DFT results

compound; symmetry; case; method; remark; surface energy σ [J m-2]
Sr₄GeTe₂(112); No. 122; -; r2SCAN+rVV10; -; 0.69
Ni₅Te₃(101); No. 59; nonmagnetic calculation; r2SCAN meta-GGA; -; 0.41
Na6WN4; P42/nmc; (001) surface; r2SCAN meta-GGA; -; 0.80
LiRhAl₂(111); No. 67; -; r2SCAN meta-GGA; -; 1.22
GeSi2N4; P63/m; (10-10) surface; r2SCAN meta-GGA; may be polar; 2.85
pyrite IrSe₂(100); -; -; r2SCAN meta-GGA; -; 0.50
BiCuCl₂F₂(031); No. 15; -; r2SCAN meta-GGA; -; 0.08
AgCdAlTe₃(010); No. 8; -; r2SCAN+rVV10; -; 0.37
SrNi4B; P6/mmm; (10-11) surface, no spin; r2SCAN meta-GGA; -; 1.59
Ni₆RuZn(105); No. 141; -; r2SCAN meta-GGA; -; 2.18
Li₂HfAl(331); No. 216; -; r2SCAN meta-GGA; -; 1.17
Sr₃LaTi₄O₁₂(100); No. 204; -; r2SCAN meta-GGA; -; 1.32
Ca₇Al₄Ge₆(010); No. 65; -; DFT (PBEsol); -; 0.53
PaVO₅(001); No. 57; -; r2SCAN meta-GGA; -; 0.88
Ca₈Ga₁₂O₂₅(O₂); No. 35; (311) slab; r2SCAN meta-GGA; may be polar; 1.41
Sc₅Zr₂Ta₃Os₁₀(123); No. 12; -; r2SCAN meta-GGA; -; 2.80
Ti₄Nb₃Pt₅B₁₅(0001); No. 156; -; r2SCAN meta-GGA; -; 1.91
Al₃SbP₂(110); No. 113; -; r2SCAN+rVV10; -; 0.95
AlSi₂S(011̄1); No. 164; -; r2SCAN meta-GGA; -; 1.13
SrMgCdP₂(100); No. 14; -; DFT (PBEsol); -; 0.68
TlInSe₂(101̄7); No. 166; -; r2SCAN+rVV10; -; 0.38
K₃AlO₃(010); No. 12; -; r2SCAN meta-GGA; perhaps lowered by a distortion; 0.54
Ti₂SnN(101̄1); No. 194; -; r2SCAN meta-GGA; -; 1.40
MgHf4N2S4; P2/m; (101) surface; r2SCAN meta-GGA; -; 0.91